{"compound": "HfFe2Ge", "space_group": "Fm-3m, #225", "method": "r2SCAN0", "theoretical maximum bandgap in the neighbourhood of the Fermi energy [eV]": 2.807, "theoretical gap between the highest occupied and lowest unoccupied levels [eV]": 2.807}
{"compound": "Ta4AuC2P", "space_group": "P-6m2", "system": "neutral Au-on-Ta antisite (site 1 of 2), 32-atom cell", "method": "r2SCAN meta-GGA", "density of electronic states g(E) within roughly 0.4 eV on either side of the Fermi level [states/eV per atom]": 0.386}
{"compound": "Ta2Mo3S5Se5", "space_group": "Cm, #8", "system": "two-dimensional structure, 2 layers", "method": "r2SCAN+D3(BJ)", "cleaving energy [J m⁻²]": 0.50}
{"compound": "PtPd3Te8", "space_group": "P-3m1", "method": "HSE06 hybrid DFT", "theoretical E_gap [eV]": 0.00}
{"compound": "Mo3WReS9Te", "space_group": "Cm", "method": "r2SCAN+D3(BJ)", "mean interatomic distance between molybdenum and its 4 nearest neighbouring atoms [angstrom]": 2.406, "mean interatomic distance between tungsten and its 4 nearest neighbouring atoms [angstrom]": 2.397}
{"compound": "Ga2Se3S2", "space_group": "Cm, #8", "method": "DFT (PBEsol)", "remark": "doubtful", "electron band mass [m_e]": 0.23}
{"compound": "MgLaNO", "space_group": "Pmc2_1, #26", "system": "neutral oxygen monovacancy (VO), 32-atom cell, from the pure elements", "method": "r2SCAN meta-GGA", "formation energy E_f [eV]": 6.29}
{"compound": "Sc3MoN4", "space_group": "P2/c, #13", "system": "neutral scandium monovacancy (VSc) (site 2 of 3), 32-atom cell, from the pure elements", "method": "PET-MAD-S 1.6 (machine-learned potential)", "formation energy E_f [eV]": 5.14}
{"compound": "NbAu4Ag", "space_group": "P4/mmm, #123", "method": "r2SCAN-L", "density of electronic states g(E) within roughly 0.2 eV on either side of the Fermi level [states/eV per atom]": 0.500}
{"compound": "Ag8Al(100) slab", "space_group": "I4/mmm, #139", "system": "4.3 Å film", "method": "HSE06 hybrid DFT", "remark": "doubtful: it includes the strain energy of another functional's geometry", "specific surface energy [J m⁻²]": 0.93}
{"compound": "AuAl8(001) slab", "space_group": "I4/mmm, #139", "system": "6.0 Å film", "method": "HSE06 hybrid DFT", "remark": "doubtful: it includes the strain energy of another functional's geometry", "specific surface energy [J m⁻²]": 0.97}
{"compound": "Hf2TiGa2", "space_group": "P4/mbm, #127", "method": "DFT (PBEsol)", "average volume per atom [Å³ per atom]": 17.9}